Calculated properties

According to r2SCAN, KPt2Al2 (I4/mmm) has a net magnetization of 0.00 μB per atom.

According to r²SCAN+rVV10, MgH4TeO6 (P1) has a net magnetization of 0.00 μB per atom.

At the r²SCAN+rVV10 level, InGaAl2P4 (I-42m) shows a net magnetization of 0.00 μB per atom.

According to r²SCAN+U, FePdF5 (iron palladium fluoride) (C2221) has a net magnetization of 0.00 μB per atom.